DFT results

An In atom (bonded to 5 O at 2.06 to 2.29 Å) in a-InGaZnO (In:Ga:Zn = 1:3:2) (melt-quench model no. 6, without defects) was studied in r²SCAN with semicore states (remark: such values missed their lab check, which had only other elements; a learned potential made the glass; the sign means little, as η is near 1), where its nuclear quadrupole interaction constant C_Q(¹¹⁵In) equals 217 MHz.
the Si3H8* + I* → SiH3SiH2SiH2* + HI* step on the (110) facet of tetragonal-phase MoSi2 with Mo/Si termination was studied in harmonic transition-state theory on optB88-vdW//rev-vdW-DF2 (remark: the same calculation in rev-vdW-DF2 missed its lab check on barriers; an adsorbate has partly split), where its lg(kf/s⁻¹) at 200 °C, site-normalised, unit coverages equals 1.8, its lg(kf/s⁻¹) at 300 °C, site-normalised, unit coverages equals 3.7 and its lg(kf/s⁻¹) at 400 °C, site-normalised, unit coverages equals 5.2.
A Si dangling bond (backed by three Si, a centre of the Pb family) with added OH near the interface of SiO2 on strained Si0.75Ge0.25(110), lattice-matched in-plane to Si (located in Si0.75Ge0.25, interface 1 at a distance of 1.0 Å) was studied in hybrid DFT (HSE06) (remark: one site in one model; the site was built around H, so may be tight; a lower structure may be missing; its depth differs with its charge; not checked against measurements), where its passivation reaction energy (negative if exothermic) exchanging atoms with O2 molecules and H2 molecules at a Fermi level at mid-gap of Si0.75Ge0.25 equals -4.18 eV and its reaction energy for defect + H2O → passivated defect + 1/2 H2 (negative if exothermic), Fermi level at midgap of Si0.75Ge0.25 equals -1.56 eV.
La-doped ferroelectric orthorhombic HfO2 (Pca2_1, 12.5% of cation sites) with charge-compensating vacancies on 3.12% of the O sites and the dopants successively filling adjacent cation planes perpendicular to the a axis (fully relaxed (zero stress), Hf28La4O62 supercell, single ferroelectric domain, Voigt axes 1 ∥ long lattice vector and 3 ∥ P counted from fluorite) was studied in DFT (LDA) (remark: not checked against measurements), where its e33 equals -0.55 C m⁻², its e31 equals -0.13 C m⁻², its e32 equals -0.70 C m⁻², its e15 equals 0.15 C m⁻² and its e24 equals 0.87 C m⁻².
A Re_{Si} center in 4H-silicon carbide (4H polytype, charge 0, spin 1/2, on the hexagonal site of Si, about Cs symmetry, nucleus: Si with 4 C at 1.88 to 1.89 Å, 3.14 Å from the atom with the most spin, mean of 2 alike) was studied in DD-PBE0 on HSE06 geometries (remark: a mean over unlike nuclei or directions; the isotropic part lacks core polarization), where its isotropic HFCC of ²⁹Si equals -11.5 MHz and its A_dip(²⁹Si) (A∥ = A_iso + 2A_dip) equals -1.33 MHz.
Within HSE06 ΔSCF on r²SCAN geometries, an O atom (neighbours Ga at 1.80 Å (which has 4 O), Zn at 1.91 Å (4 O), Zn at 1.91 Å (4 O); 3.32 Å from the defect) at an O vacancy (charge +2; the missing O was bonded to 1 Ga and 2 Zn; nearest metals Zn at 2.5 Å, Zn at 2.5 Å, Ga at 2.8 Å, Ga at 3.1 Å and Ga at 3.4 Å) in a-Ga-Zn-O (cation ratio Ga:Zn = 1:1) (remark: not checked against measurements; a learned potential made the glass; includes a lasting rearrangement of the glass; without the cell's charged background, about 0.2 eV higher per unit of positive charge) is found to have an O 1s core-level shift (CLS) from the mean O binding energy in the pristine film of -0.30 eV.
Within DD-PBE0 on r²SCAN geometries, an extra Ti atom in organosilicate glass (SiCOH) with one methyl group to each Si (Fermi level at mid-gap) (remark: not checked against measurements; the glass is a bond-switching model; a higher charge may be more stable; no lower charge was tried) is found to have a ground-state charge state of 2 e.
A N_{i} center in carbon (C) [Fd-3m] (charge -1, C2v symmetry, local vibrational mode: the 2nd highest of 2) was studied in PBEsol at r²SCAN's lattice, where its wave number within the harmonic approximation equals 1485 cm⁻¹.
A neutral Ga atom on In's site in clean InP(110) (1.47 nm² cell) was studied in rev-vdW-DF2//r²SCAN+rVV10 (remark: r2SCAN+rVV10 missed its lab check), where its ΔE_seg from layer 6 to the surface layer, negative when the atom prefers the surface layer equals 0.06 eV, its segregation energy from the 6th to the 2nd atomic layer, negative if favorable equals 0.00 eV, its segregation energy from the sixth atomic layer to the third atomic layer, negative if favourable equals -0.01 eV and its segregation energy from the sixth to the fourth atomic layer, negative if favourable equals -0.01 eV.
The band of the skeletal bend at CH bonded to two C and Ru (mixed with the Ru-C stretch of CH bonded to two C and Ru; the lower in wavenumber of 2 such; one mode per cell) at the reacting site after the step C5H5* → C5H4* + H* (earlier: Cp is adsorbed alone) on bare Ru(0001) (1.0 nm² cell) was studied in r²SCAN+rVV10 (remark: such values missed their lab check in r2SCAN+rVV10; the product may have lower forms), where its wave number (harmonic) equals 621 cm⁻¹ and its ν̃_harm with H replaced by ²H equals 568 cm⁻¹.
The reaction Si-O + NH3 → Si-NH2 + H-O of one molecule with one Si-O bond in vitreous CaMgSi2O6 (reaction at Si in 4-fold O coordination, cleaving a representative 1.68 Å bond to O that is linked to 2 Si and 1 Ca at 89° and 124° to the cleaved bond) was studied in transition-state theory on r²SCAN+rVV10 (remark: not checked against measurements; a learned potential made the glass; other bonds change too; the search is unsure in glasses with a metal; the highest of 2 saddles; rough, as the saddle's unstable mode wasn't resolved; includes a lasting rearrangement of the glass; no tunnelling or back reaction), where its reaction rate per bond at 400 °C in equilibrium with a gas reservoir at 1 bar (log10 of the value in s⁻¹) equals -11.5 and its reaction rate per bond at 900 °C in equilibrium with a gas reservoir at 1 bar (log10 of the value in s⁻¹) equals -4.7.
SiH3N(CH3)2(a) → N(CH3)2(a) + SiH3(a) on Si-terminated CoSi2(111) with 6.3 adsorbed CH2CHCH2 per nm² (in-plane cell area 1.12 nm²) was studied in rev-vdW-DF2 (remark: this method missed its lab check on clean surfaces' barriers; the barrier may be too high, as the path starts above the reactants' lowest state; the surface itself rearranges; the layer rearranges into a higher form than its reference, and a lower one may exist; the search may have missed a lower arrangement of the layer; the barrier may be too low, as DFT didn't follow the whole path; a lower path may have been missed), where its Ea,app (from the gas-phase reactant) equals 6.63 eV.
Within HSE06 on r²SCAN geometries, an O atom (bonded to 1 In and 3 Zn; 3.37 Å from the defect) at an O vacancy (charge 0; the missing O was bonded to 1 In and 3 Zn; nearest metals Zn at 1.5 Å, Zn at 1.5 Å, In at 2.1 Å, Zn at 2.5 Å and Zn at 3.0 Å) in a-In-Zn-O (cation ratio In:Zn = 1:3) (remark: such values missed their lab check; a learned potential made the glass; it may ionize in a larger cell) is found to have a C_Q(¹⁷O) of -1.50 MHz.
The (Ga_{Sb}–Ga_{Sb}) defect complex in zinc-blende gallium antimonide (most stable geometry for each charge state) was studied in hybrid DFT (HSE06) (remark: the pair may not be bound; not checked against measurements), where its lowest principal value of the elastic dipole tensor for q = -3, EF = E_VBM (positive = expansive) equals -8.3 eV, its intermediate principal value of the elastic dipole tensor (positive = expansive) for charge state -3, Fermi level at the VBM equals -2.4 eV and its P_max(q = -3, EF = E_VBM), largest eigenvalue of the elastic dipole tensor (positive = expansion) equals -1.9 eV.
Within rev-vdW-DF2 on r²SCAN+rVV10 geometries, one Kr atom in vitreous HfAl2O5 (at one cell's bottleneck, in a ring of 4 Al, 1 Hf and 5 O atoms, centred 1 Å from the nearest atom of the undisturbed glass, closest contact Kr to O 2.55 Å) (remark: not checked against measurements; a learned potential made the glass; bonds of the glass change; one of the path's saddles is unconfirmed, so the barrier may be too low; a lower path may be missing) is found to have a bottleneck energy of the easiest permeation path through the glass, relative to the permeant in vacuum of 6.51 eV.
Within r²SCAN+rVV10, the band of the antisymmetric Si-C stretch of CH3 bonded to Si (mixed with the rock of CH3 bonded to Si; 2 modes per cell) at the reacting site after the step Si-H* + SiMe3(NMe2) → Si-SiMe3* + HNMe2 on H-passivated Si(110) surface with one H bonded to each top-layer Si (in-plane cell area of 1.3 nm²) (remark: the product may have lower forms) is found to have an intensity-weighted ⟨ν̃_harm⟩ of 691 cm⁻¹ and a ν̃_harm with H replaced by ²H of 545 cm⁻¹.
Within DFT (r2SCAN), polar o-ZrO2 with 18.8% of the cations replaced by Ho and 4.69% of the O sites left vacant as compensation (fully relaxed (zero stress), one Zr26Ho6O61 SQS realization, single ferroelectric domain, Voigt axes 1 ∥ long lattice vector and 3 ∥ P counted from fluorite) (remark: not checked against measurements; the polar phase is strongly distorted; a more distorted form of the stress-free polar phase is lower) is found to have an e33 of -0.01 C m⁻², an e31 of 0.48 C m⁻², an e32 of -0.31 C m⁻², an e15 of 0.21 C m⁻² and an e24 of 0.81 C m⁻².
Within DFT (r2SCAN), Mo_Ru substitutional defect at the coincidence-site interface of RuAl(110) and cubic (3C) SiC(111) with Si termination (most energetically favourable site, 1 impurity atom per 1.64 nm², cell matching 13:20, misorientation 16.1°, strain on SiC 0.8%/-1.3%) (remark: an idealized interface, with no sites tried inside the SiC; the host has moments that may be an artifact) is found to have a shortest Mo-C distance from the solute of 2.40 Å, a shortest Mo-Si distance from the solute of 2.54 Å, a shortest Mo-Al distance from the solute of 2.64 Å, a shortest Mo-Ru distance from the solute of 2.85 Å, a QTAIM charge of the Mo solute of -0.30 e and a Hirshfeld magnetic moment of the Mo solute of 0.32 μB.
Within DFT (r2SCAN), tungsten carbide (WC) [P-6m2] (WC prototype, [0001] compression, all other stresses zero) is found to have a deformation energy (0.8% compressive strain) of 2.0 meV/atom, a deformation energy (2% compressive strain) of 12.6 meV/atom, a deformation energy (4% compressive strain) of 52.5 meV/atom, a deformation energy (6% compressive strain) of 123.0 meV/atom, a deformation energy (8% compressive strain) of 227.6 meV/atom and a deformation energy (10% compressive strain) of 369.9 meV/atom.
The (Ba_{Hf}–Ta_{Hf}) defect complex in monoclinic hafnia [P21/c] (charge -1, atom: O with 1 Ta at 1.93 Å, 1 Hf at 1.97 Å, 1 O at 2.32 Å and 1 Ba at 2.36 Å, 1.9 Å from the defect) was studied in HSE06 ΔSCF on r²SCAN geometries (remark: such values missed their lab check), where its O 1s binding energy shift with respect to the corresponding site in the pristine bulk equals -0.21 eV and its O 1s core-level shift with respect to the site-averaged pristine bulk value equals -0.46 eV.
the reaction W(CO)6(g) + 6 HCOOH(g) → W(s) + 6 CO2(g) + 6 CO(g) + 6 H2(g) was studied in optB88-vdW//rev-vdW-DF2 (remark: this method missed its lab check, putting depositions too far uphill), where its reaction energy (electronic) equals 4.76 eV, its ΔG_rxn (200 °C, each gas at 1 bar) equals -3.28 eV, its ΔG_rxn (300 °C, each gas at 1 bar) equals -4.65 eV and its ΔG_rxn (400 °C, each gas at 1 bar) equals -6.03 eV.
the reaction NH3* + O* → NH2* + OH* on Si-terminated HfSi(210) (axes b < c < a) was studied in rev-vdW-DF2 (remark: not checked against measurements), where its surface reaction energy ΔE, each adsorbate in its own cell equals 0.96 eV.
Within hybrid DFT (HSE06), interstitial Ir in α-quartz SiO2 [P3221] (charge 0, spin 1/2, about C1 symmetry, nucleus: O with 2 Si at 1.61 to 1.63 Å, 2.91 Å from the atom with the most spin) is found to have a ¹⁷O principal hyperfine coupling constant (smallest in magnitude) of -5.22 MHz, a ¹⁷O HFC principal value Aii (second largest in magnitude) of -5.28 MHz, an oxygen-17 hyperfine interaction tensor eigenvalue farthest from zero of -12.4 MHz and a core spin-polarisation contribution to A_iso(¹⁷O) of 1.57 MHz.
Within RPBE//r²SCAN+rVV10, the reaction Ga(C2H5)3(g) → Ga(C2H5)2* + C2H5* (dissociative adsorption) at the two atoms of one dimer (bare As and bare As) on clean AlAs(001)-c(4×4)β (the dimer is the middle one of its block, 1.28 nm² cell) (remark: r2SCAN+rVV10 missed its lab check on barriers) is found to have an activation barrier from the adsorbed state of 1.22 eV, a relative energy of the transition state (zero = separated reactants) of 1.60 eV and an energetic span δE, max(Ej − Ei) with state j after state i of 1.60 eV.
Within RPBE//rev-vdW-DF2, the elementary step AlH(CH3)Cl* + * → AlH(CH3)* + Cl* on Ni2Al3(10-11) with Al termination (remark: an earlier saddle may be higher) is found to have an ETS − EIS, with the adsorbed reactant as initial state of 0.26 eV and an Ea,app (from the gas-phase reactant) of -1.47 eV.
the Cu_Ta substitutional defect at the (11-22) twin boundary in WC-type TaN (1 solute atom per 0.84 nm²) was studied in DFT (r2SCAN) (remark: not checked against measurements; may not be fully relaxed; the host has moments that may be an artifact), where its Δ(2γ_int) per solute atom in the Rice-Wang model, solute at its most stable site on either fracture surface (negative = embrittling) equals -0.94 eV, its ΔW_sep (solute at its lowest-energy fracture-surface site) equals -0.18 J m⁻² and its E_seg^FS (substitutional in bulk TaN → lowest-energy site on either fracture surface, negative = bound) equals -3.15 eV.
polar orthorhombic (Pca21) Hf0.5Zr0.5O2 with Mg on 6.25% of the cation sites and Ta on 12.5% of the cation sites (fully relaxed (zero stress), one Hf13Zr13Ta4Mg2O64 SQS realization, single ferroelectric domain, Voigt axes 1 ∥ long lattice vector and 3 ∥ P counted from fluorite) was studied in hybrid DFT (HSE06) (remark: not checked against measurements), where its e33 equals -1.51 C m⁻², its e31 equals -2.62 C m⁻², its e32 equals -1.71 C m⁻², its e15 equals -0.40 C m⁻² and its e24 equals 0.54 C m⁻².
The etch step (*N)2(*NH)Si(OH) + HF(g) + NH3(g) → (*N)2(*NH)SiF + H2O(g) + NH3(g) (HF replacing OH, with NH3 as the proton's relay) on β-Si3N4(0001) with 6.0 × 10¹⁴ OH/cm² and 6.0 × 10¹⁴ NH/cm² (simulation cell of 1.50 nm²) was studied in r²SCAN+rVV10 (remark: this method missed its lab check on barriers; a higher saddle may lie on the way; a lower path may exist; the saddle covers only a later part of the step; the surface is metastable, as it has a lower form), where its transition state energy ETS referenced to the free reactants equals -0.09 eV.
Within r²SCAN+rVV10//rev-vdW-DF2, CH2CH2I adsorbed on Ir(111) precovered with 7.8 CO per nm² (1.03 nm² cell) (remark: the same calculation in rev-vdW-DF2 missed its lab check on clean surfaces; the layer rearranges into a higher form than its reference, and a lower one may exist) is found to have a formation energy (gas-phase references: CH4, HI, H2) of 1.28 eV and a coverage-induced change in adsorption energy from the clean surface (positive if weaker) of 0.94 eV.
A Ru_{Ti} center in rutile titanium dioxide (charge 0, spin 1, about D2h symmetry, nucleus: O with 3 Ti at 1.95 to 1.98 Å, 4.08 Å from the atom with the most spin, mean of 8 alike) was studied in PBEsol on HSE06 geometries, where its ¹⁷O isotropic hyperfine coupling constant equals -0.21 MHz, its ¹⁷O anisotropic hfi parameter (A∥ − a)/2 equals -0.39 MHz, its ¹⁷O nuclear quadrupole coupling e²Qq/h equals 1.01 MHz and its atomic spin population (Voronoi partitioning) equals 0.004 electrons.
An O atom (bonded to 1 In, 1 Ga and 2 Zn; 3.03 Å from the defect) at an O vacancy holding two H (charge 0; as two H on metals; the missing O was bonded to 2 In and 2 Zn; nearest metals In at 2.2 Å, In at 2.2 Å, Zn at 2.4 Å, Zn at 3.1 Å and Zn at 3.1 Å) in a-InGaZnO (In:Ga:Zn = 2:1:3) was studied in LAK on r²SCAN geometries (remark: such values missed their lab check; a learned potential made the glass), where its C_Q(¹⁷O) equals 2.14 MHz.
A struck Sb lattice atom in antimony(III) telluride (Sb2Te3) (tetradymite, 6 Te neighbours, 140 atoms, 0 K, r2SCAN+rVV10 lattice, kick direction [-0.84 1 -0.16 -0.28], 14° off the nearest bond, impact parameter 0.8 Å at the Te atom 3.1 Å downstream, one simulation after a 10.9 eV kick) was studied in r²SCAN molecular dynamics, where its potential energy relative to the perfect crystal at 7.9 fs equals 0.21 eV, its potential energy relative to the perfect crystal at 10.64 fs equals 0.40 eV, its potential energy relative to the perfect crystal at 16.19 fs equals 1.08 eV, its potential energy relative to the perfect crystal at 25.08 fs equals 3.36 eV, its potential energy relative to the perfect crystal at 36.42 fs equals 5.83 eV and its potential energy relative to the perfect crystal at 53.99 fs equals 3.11 eV.